| Compound | Symmetry | Case | Functional | Remark | Result |
|---|---|---|---|---|---|
| HfSi | P63/mmc | - | LDA | - | calculated band gap Eg 0.00 eV |
| SrScTe3 | C2/m | - | PBEsol | - | G_VRH 12.95 GPa; E_VRH 33.69 GPa; frequency of the highest optical mode at Γ in the computed cell 216.3 cm^-1; νH 0.301; speed of sound (longitudinal, polycrystalline) 3.054 km s⁻¹; vt (polycrystal) 1.630 km s⁻¹ |
| BeZnGe2Sb4 | I-4 | - | HSE06 | - | calculated direct gap Eg,dir 0.936 eV; mh* (harmonic average over directions) 0.124 m0 |
| Ta2P2TeSe | C2 | - | RPA@r2SCAN | - | ΔE_mix vs. Immm TaPSe and Immm TaPTe 34.61 meV per atom |
| Ti3Mo3IrAl | R3 | - | PBEsol | - | E_form -0.41 eV/atom |
| MnIn | P6/mmm | - | SCAN+rVV10 | - | mean atomic volume 20.7 A^3/atom |
| Rh2CuSi | Immm | - | r2SCAN | - | a-axis length 4.129 Å; length of lattice vector b 4.130 Å; lattice parameter c 5.839 Å; ρ 9.921 g/cc; ⟨dNN⟩ 2.528 Å; mean interatomic distance between silicon and its 8 nearest neighbouring atoms 2.529 Å |
| Ag2ZnSiTe4 | I-4 | - | r2SCAN | - | E_form -0.23 eV/atom |
| WAu5 | Cmmm | - | BLYP | - | near-Fermi-level density of states (DOS, window half-width ≈ 0.2 eV) 0.825 states/eV per atom |
| TiSiC2 | P-4m2 | -1% uniaxial strain along [001] | PBEsol | without LO-TO splitting | highest phonon wavenumber at q = 0 (without LO–TO splitting) 808 cm^-1 |
| SrGeSeO6 | P312 | on the lattice of SrGeTeO6 | evGW0@r2SCAN | - | calculated band gap Eg 5.03 eV |
| Al3InTe4 | Pm-3m | - | PBEsol+D3(BJ) | - | E_form -0.20 eV/atom |
| ZrSnO4 | I-4m2 | +2.4% biaxial strain in (001), no Poisson relaxation | TM | - | strain energy Es 17.48 meV per atom; average in-plane stress (σxx + σyy)/2 (tensile > 0) 8.254 GPa |
| FeIn2 | Fmmm | using the FeSn2 cell parameters | vdW-DF-cx | - | near-Fermi-level density of states (DOS, window half-width ≈ 0.4 eV) 0.733 states/eV per atom; largest local magnetic moment (spin contribution) 1.831 μB |
| Cs2GeClBr5 | I4mm | - | AM05 | - | mean atomic volume 33.3 A^3/atom |
| In5N2PAs2 | R3m | +0.8% equibiaxial strain in (0001) | r2SCAN | - | perpendicular strain ε⊥ along the (0001) normal -0.511 % |